| Formula | Symmetry | Theory | Remark | Result |
|---|---|---|---|---|
| Ni5Pd7Co2 | P3m1, trigonal | EAM (force field) | - | single-crystal elastic constant C44 39.81 GPa; Poisson's ratio (Voigt–Reuss–Hill average) 0.356 |
| BiCu2Sc2 | P4/mbm, tetragonal | MACE-MPA-0 (machine-learned potential) | - | single-crystal elastic constant C44 38.29 GPa; Poisson's ratio (Voigt–Reuss–Hill average) 0.317; longitudinal sound speed in the polycrystalline material 3.988 km s⁻¹; S-wave velocity of the polycrystalline material 2.063 km s⁻¹; Debye temperature from elastic constants 256.8 K |
| CsCdAs | P4/nmm | DFT (PBEsol) | - | single-crystal elastic constant C44 9.97 GPa; Poisson's ratio (Voigt–Reuss–Hill average) 0.230; longitudinal sound speed in the polycrystalline material 2.642 km s⁻¹; S-wave velocity of the polycrystalline material 1.564 km s⁻¹; Debye temperature from elastic constants 164.8 K |
| Ag3Pd2Mg3 | P-62m, hexagonal | PET-OMat-S (machine-learned potential) | - | single-crystal elastic constant C44 29.57 GPa; Poisson's ratio (Voigt–Reuss–Hill average) 0.332; longitudinal sound speed in the polycrystalline material 4.004 km s⁻¹; S-wave velocity of the polycrystalline material 2.008 km s⁻¹; Debye temperature from elastic constants 257.4 K |
| Ga4RhLaGe2 | P4/mmm, tetragonal | DFT (PBEsol) | - | single-crystal elastic constant C44 38.60 GPa; longitudinal sound speed in the polycrystalline material 4.264 km s⁻¹ |
| CaSnS2 | P4/mmm | PBEsol+D3(BJ) | - | single-crystal elastic constant C44 16.54 GPa; Poisson's ratio (Voigt–Reuss–Hill average) 0.279; longitudinal sound speed in the polycrystalline material 5.245 km s⁻¹; S-wave velocity of the polycrystalline material 2.906 km s⁻¹; Debye temperature from elastic constants 341.2 K |
| Zr2TiCu | P4/mmm | PET-MAD-S 1.6 (machine-learned potential) | - | single-crystal elastic constant C44 63.87 GPa; Poisson's ratio (Voigt–Reuss–Hill average) 0.359; longitudinal sound speed in the polycrystalline material 4.684 km s⁻¹; S-wave velocity of the polycrystalline material 2.197 km s⁻¹; Debye temperature from elastic constants 276.6 K |
| Pd4Cr | I4/m, tetragonal | PET-OMat-S (machine-learned potential) | not the ground state | single-crystal elastic constant C44 86.47 GPa; Poisson's ratio (Voigt–Reuss–Hill average) 0.308; longitudinal sound speed in the polycrystalline material 4.432 km s⁻¹; S-wave velocity of the polycrystalline material 2.333 km s⁻¹; Debye temperature from elastic constants 314.6 K |
| SnTiZr | P4/nmm, tetragonal | PET-OMAD-S (machine-learned potential) | - | single-crystal elastic constant C44 45.66 GPa; Poisson's ratio (Voigt–Reuss–Hill average) 0.365 |
| Al5Ir4Ti | P4/mmm, tetragonal | MACE-MPA-0 (machine-learned potential) | - | single-crystal elastic constant C44 123.7 GPa; Poisson's ratio (Voigt–Reuss–Hill average) 0.307; longitudinal sound speed in the polycrystalline material 5.475 km s⁻¹; S-wave velocity of the polycrystalline material 2.891 km s⁻¹; Debye temperature from elastic constants 398.0 K |
| Ga3NiCo2 | P4/mmm, tetragonal | PET-OMat-S (machine-learned potential) | - | single-crystal elastic constant C44 94.28 GPa; Poisson's ratio (Voigt–Reuss–Hill average) 0.350; longitudinal sound speed in the polycrystalline material 5.176 km s⁻¹; S-wave velocity of the polycrystalline material 2.484 km s⁻¹; Debye temperature from elastic constants 362.0 K |
| BiHgRbBr6 | P312, trigonal | MACE-MPA-0+D3(BJ) (machine-learned potential) | - | single-crystal elastic constant C44 4.58 GPa; Poisson's ratio (Voigt–Reuss–Hill average) 0.366; longitudinal sound speed in the polycrystalline material 2.035 km s⁻¹; S-wave velocity of the polycrystalline material 0.935 km s⁻¹; Debye temperature from elastic constants 93.37 K |
| CuAg5 | P-3m1, trigonal | EAM (force field) | - | single-crystal elastic constant C44 28.22 GPa; Poisson's ratio (Voigt–Reuss–Hill average) 0.363; longitudinal sound speed in the polycrystalline material 3.885 km s⁻¹; S-wave velocity of the polycrystalline material 1.802 km s⁻¹; Debye temperature from elastic constants 237.8 K |
| Ti2TaO6 | P-31m, trigonal | SevenNet-0 (machine-learned potential) | - | single-crystal elastic constant C44 98.11 GPa; Poisson's ratio (Voigt–Reuss–Hill average) 0.329; longitudinal sound speed in the polycrystalline material 7.331 km s⁻¹; S-wave velocity of the polycrystalline material 3.700 km s⁻¹; Debye temperature from elastic constants 557.7 K |
| NbTa7 | I4/mmm, tetragonal | PET-MAD-S 1.6 (machine-learned potential) | - | single-crystal elastic constant C44 44.59 GPa; Poisson's ratio (Voigt–Reuss–Hill average) 0.388 |
| Mn5FeCo4 | P4/mmm | MEAM (force field) | - | single-crystal elastic constant C44 93.04 GPa; Poisson's ratio (Voigt–Reuss–Hill average) 0.398; longitudinal sound speed in the polycrystalline material 5.223 km s⁻¹; S-wave velocity of the polycrystalline material 2.154 km s⁻¹; Debye temperature from elastic constants 321.5 K |